First-principles data

- rocksalt MgO with 12 Mg replaced by Be in a supercell of 16 formula units, lowest arrangement found, stress-free, space group I4132, pseudocubic axes a ≤ b ≤ c: r²SCAN+rVV10 (remark: not checked against measurements; the rock-salt cell is probably only metastable; the structure is a saddle, not a minimum) cell length a 3.781 Å, lattice parameter b 3.781 Å, c-axis lattice constant 3.781 Å, V/Z 13.51 Å³
- low-density a-InGaZnO4 (ρ = 5.53 g/cm³), Zn atom (neighbours O at 1.95, 1.96, 1.98 and 2.09 Å; nearest metal Zn at 2.89 Å; 2.54 Å from the defect) at interstitial H (charge +1; as a hydroxyl; nearest metals Zn at 2.5 Å, In at 2.6 Å, Zn at 2.6 Å, Ga at 2.7 Å and Zn at 2.9 Å): r2SCAN meta-GGA (remark: not checked against measurements; a learned potential made the glass; the structure isn't a minimum in HSE06; includes a lasting rearrangement of the glass; without the cell's charged background, about 0.2 eV higher per unit of positive charge; with the core hole its sign may differ) Zn 1s binding energy shift in the initial-state approximation, relative to the Zn mean in the pristine film 0.57 eV, initial-state contribution to the Zn 1s binding energy shift, referenced to the same atom with no defect present 0.35 eV
- single Sn adatom on α-cristobalite SiO2(101) with 4.9 F per nm², unreacted with the surface: GGA-PBEsol (remark: the same calculation in r2SCAN+rVV10 missed its lab check; the program warned about an electronic state) energy released on adsorbing a free atom from vacuum (positive if exothermic) 0.16 eV
- SiF3⁻ formation by electron attachment to gas-phase SiF4 with loss of a neutral fluorine atom: ωB97M-V//ωB97X-D3(BJ) (remark: not checked against measurements) reaction threshold energy from thermochemistry at 0 K 4.47 eV
- Al in place of one Ti atom 4.7 Å below the Si-terminated C54-TiSi2(111) surface, axes a < b < c: BEEF-vdW on rescaled rev-vdW-DF2 geometries (remark: the same calculation in rev-vdW-DF2 missed its lab check on pure metals; the clean surface is partly reconstructed) formation energy of substitutional Al on the Ti site (referenced to the elemental solids) 2.93 eV
- the gas-phase dissociative electron attachment e⁻ + SnH2(PMe3) → SnH(PMe3)⁻ + H: B2GP-PLYP-D3(BJ)//ωB97X-D3(BJ) (remark: not checked against measurements; a ground state's spin is unsure) reaction threshold energy from thermochemistry at 0 K 2.20 eV
- GaMe3 adsorbed on TiN(111), with a full layer of O in the places of the next N, coverage 1.08 per nm², intact: r²SCAN+rVV10 (remark: not checked against measurements; an idealized termination; at best metastable, as a reacted form is lower in r2SCAN+rVV10) adsorption energy, negative when adsorption is favourable -0.58 eV
- θ-TaN(0001), with a full layer of NH in the places of the next N, HfCl4 adsorbed, 0.89 nm² cell: r²SCAN+rVV10 (remark: its electronic state is in doubt) nearest-neighbour distance from the molecule's Hf to surface N 2.28 Å, nearest-neighbour distance from the molecule's Cl to surface H 2.30 Å, maximum adsorption-induced Hf–Cl bond stretching in the molecule 7 %, Bader charge of the adsorbate -0.19 e
- bare RuAl(110), surface Ru atom (bonded to H, 6 Al and 4 Ru, and to C of the adsorbate; 0.1 Å above the adsorbate-free surface's top heavy atom; one of 2 alike) beside reacted GaMe3 (split into CH3Ga (on Ru), CH3 (on Ru) and CH3 (on Al and Ru)), coverage 1.00 per nm²: PBEsol ΔSCF on r²SCAN+rVV10 geometries (remark: its lab check passed, but had no case like this; its calibration, in a metal, may not carry over; other products may be lower) binding energy E_b of the ruthenium 3d5/2 level with respect to the Fermi energy after calibration to one experimental line 278.78 eV
- polar Pca2₁ Hf0.5Zr0.5O2 containing Al on 6.25% of cation sites together with compensating O-site vacancies on 1.56% of O sites, (111) film at 0% biaxial strain, one quasi-random Hf15Zr15Al2O63 cell, lowest unconstrained path found for polarization reversal in 32 formula units: HSE06 on r²SCAN+rVV10 geometries (remark: not checked against measurements; the saddle is unconfirmed) ferroelectric switching barrier 21.5 meV per formula unit
- hydroxylated wurtzite ZnO(0001), with 5.6 bridging OH per nm², reaction O-H* + SiH2Cl2 → O-SiH2Cl* + HCl (first ligand exchange), 1.08 nm² cell: r²SCAN+rVV10 (remark: the polar slab has an unscreened field; the saddle covers only part of the step) ZPE contribution to the saddle-point energy relative to the separated reactants 0.06 eV
- the gas-phase reaction AlMe2Cl(NH2Me) → AlMe2Cl + MeNH2: CCSD(T)//PBE0-D3(BJ) bond dissociation enthalpy at 298 K 129.7 kJ/mol
- CCHCH(C)O/Ru(0001) adsorption system: rev-vdW-DF2 net atoms-in-molecules (AIM) charge of the adsorbate -1.38 e, work-function difference between the surface with and without the adsorbate, one adsorbate per 1.02 nm² -0.44 eV, highest-frequency harmonic mode of the adsorbate 3065 cm-1
- dissociation of adsorbed CH3CH2CHCH2 into adsorbed CH3CHCHCH2 and H on Mo(110): r²SCAN+rVV10//rev-vdW-DF2 (remark: the same calculation in rev-vdW-DF2 missed its lab check) forward activation barrier from the adsorbed reactant 0.39 eV, TS energy vs. gas-phase reactant -1.77 eV
- HF adsorbed on bare Ge(111), with adatoms and rest atoms (2×2), coverage 0.60 per nm², intact: rev-vdW-DF2//r²SCAN+rVV10 (remark: the same calculation in r2SCAN+rVV10 missed its lab check) adsorption energy, negative when adsorption is favourable -0.27 eV
- single Rh atom on free-standing pristine h-BN monolayer: rev-vdW-DF2 on r²SCAN+rVV10 geometries (remark: not checked against measurements) permeation barrier across the sheet, referenced to the landing site 5.38 eV